Task: estimate the revPBE result for a neutral H interstitial in L12 Ag3In (space group Pm-3m) (32-atom cell) (remark: doubtful: the k-mesh, or the interpolation on it, may be too coarse).
Answer: electronic density of states near the Fermi level (within about 0.4 eV) 0.285 states/eV per atom

Q: What does AM05 give for Y2Hf2ZrTi3 (space group Fmm2)?
A: The electronic density of states near the Fermi level (within about 0.4 eV) is 1.238 states/eV per atom and the mixing energy relative to YHfZr2 and YHfTi2 in the Pmm2 structure is -12.49 meV atom⁻¹.

Task: estimate the rSCAN result for Al3C3In (space group P-6m2).
Answer: electronic density of states near the Fermi level (within about 0.4 eV) 0.215 states/eV per atom

Q: What does PBEsol give for a Zn-for-Cu substitution in lautite (AsCuS) (Zn doping level: 12.5%)?
A: The electronic density of states near the Fermi level (within about 0.4 eV) is 0.129 states/eV per atom.

Task: estimate the PBE+D3(BJ) result for an I-for-S substitution (site 3 of 6) in MoS3TeZr (space group P3m1) (I doping level: 16.7%) (remark: doubtful).
Answer: electronic density of states near the Fermi level (within about 0.4 eV) 0.402 states/eV per atom

Task: estimate the PBEsol result for Ba2SmCu3O7 (space group Pmmm).
Answer: electronic density of states near the Fermi level (within about 0.4 eV) 0.660 states/eV per atom, spin polarization near EF 55.01 % and maximum site-projected spin moment 4.890 μ_B

Task: estimate the LDA result for a neutral Si vacancy (next to 4 Co, 2 Ni and 2 Si) in CoNiSi2 (space group Pmc21) (32-atom cell).
Answer: electronic density of states near the Fermi level (within about 0.4 eV) 0.442 states/eV per atom

Q: What does r2SCAN give for Ag3Cu3Sn2 (space group Pm)?
A: The electronic density of states near the Fermi level (within about 0.4 eV) is 0.226 states/eV per atom.

Q: What does TPSS give for Sb substituting for Sn (site 2 of 4) in Sn4SiGe5 (space group Imm2) (25% Sb)?
A: The electronic density of states near the Fermi level (within about 0.4 eV) is 0.252 states/eV per atom.

Q: What does r2SCAN+D3(BJ) give for a Ge-for-P substitution in BrPPt (space group P3m1) (1 out of 9)?
A: The electronic density of states near the Fermi level (within about 0.4 eV) is 0.168 states/eV per atom.

Task: estimate the PBEsol result for Ta2NbWO8 (space group Imm2).
Answer: electronic density of states near the Fermi level (within about 0.4 eV) 0.395 states/eV per atom

Task: estimate the PBE result for a Hf-for-Ti substitution in Al6TiW (space group P4/mmm) (1 out of 4).
Answer: electronic density of states near the Fermi level (within about 0.4 eV) 0.358 states/eV per atom

Task: estimate the PBE result for D022 niobium trialuminide (space group I4/mmm).
Answer: electronic density of states near the Fermi level (within about 0.4 eV) 0.154 states/eV per atom

Q: What does PBE give for a neutral Te vacancy (next to 3 Sc) in SbScSeTe2 (space group R3m) (-1% biaxial epitaxial strain on (0001) (ordered-phase indexing), 35-atom simulation cell) (remark: doubtful)?
A: The electronic density of states near the Fermi level (within about 0.4 eV) is 0.274 states/eV per atom.

Q: What does rev-vdW-DF2 give for an O-for-N substitution in WC-type niobium(III) nitride (1 out of 18)?
A: The electronic density of states near the Fermi level (within about 0.4 eV) is 0.093 states/eV per atom.

Task: estimate the optB88-vdW result for CSi7 (space group C2/m).
Answer: electronic density of states near the Fermi level (within about 0.4 eV) 0.082 states/eV per atom

Task: estimate the GFN1-xTB (tight binding) result for a nanosheet of ordered NbSe1.5S0.5.
Answer: electronic density of states near the Fermi level (within about 0.4 eV) 1.044 states/eV per atom

Task: estimate the r2SCAN+D3(BJ)-ATM result for a Ta-for-W substitution (site 1 of 4) in TiW7 (space group Cmmm) (Ta doping level: 7.14%).
Answer: electronic density of states near the Fermi level (within about 0.4 eV) 0.563 states/eV per atom

Q: What does r2SCAN give for Al5Cu2Rh5Ti2 (space group P4mm)?
A: The electronic density of states near the Fermi level (within about 0.4 eV) is 0.428 states/eV per atom and the spin polarization near EF is 7.22 %.

Task: estimate the rev-vdW-DF2 result for MoSeTe (space group Pm).
Answer: electronic density of states near the Fermi level (within about 0.4 eV) 0.356 states/eV per atom

Task: estimate the PBE result for HfSi8Ti2Zr (space group Cm).
Answer: electronic density of states near the Fermi level (within about 0.4 eV) 0.281 states/eV per atom

Q: What does optB88-vdW give for a neutral Ta antisite on the Mo site in MoS2Se2Ta (space group R3m) (24 atoms per supercell)?
A: The electronic density of states near the Fermi level (within about 0.4 eV) is 0.464 states/eV per atom.

Task: estimate the PBEsol result for CuRh3 (space group Pm-3m) (remark: doubtful).
Answer: electronic density of states near the Fermi level (within about 0.4 eV) 1.489 states/eV per atom

Task: estimate the LDA result for a neutral N vacancy (site 3 of 4) in N8Nb7Ti (space group Pmm2) (32 atoms per supercell).
Answer: electronic density of states near the Fermi level (within about 0.4 eV) 0.331 states/eV per atom

Task: estimate the optB88-vdW result for a neutral Sn-on-In antisite in KInSn (space group F-43m) (24-atom cell).
Answer: electronic density of states near the Fermi level (within about 0.4 eV) 0.192 states/eV per atom

Q: What does LDA give for neutral interstitial N in face-centered cubic gold (27 atoms per supercell)?
A: The electronic density of states near the Fermi level (within about 0.4 eV) is 0.309 states/eV per atom.

Task: estimate the r2SCAN+D3(BJ) result for a Ga-for-Si substitution in C3GeSi4 (space group P-43m) (1 out of 32).
Answer: electronic density of states near the Fermi level (within about 0.4 eV) 0.125 states/eV per atom

Task: estimate the LDA result for molybdenum tetraboride (space group Immm).
Answer: electronic density of states near the Fermi level (within about 0.4 eV) 0.101 states/eV per atom

Q: What does LAK give for MoN2Ta (space group P-3m1)?
A: The electronic density of states near the Fermi level (within about 0.4 eV) is 0.380 states/eV per atom.

Q: What does PBE+D2 give for TiVS2Se2 (space group P3m1)?
A: The electronic density of states near the Fermi level (within about 0.4 eV) is 0.419 states/eV per atom, the spin polarization near EF is -6.80 % and the maximum site-projected spin moment is 0.753 μ_B.

Q: What does RPBE give for a neutral Cu antisite on the S site (next to 1 Li and 3 Zr) in CuLiS8Zr4 (space group I-4m2) (28 atoms per supercell)?
A: The electronic density of states near the Fermi level (within about 0.4 eV) is 0.427 states/eV per atom.

Task: estimate the PBE result for In substituting for Si (site 4 of 7) in W4GeSi7 (space group Pm) (14.3% In).
Answer: electronic density of states near the Fermi level (within about 0.4 eV) 0.254 states/eV per atom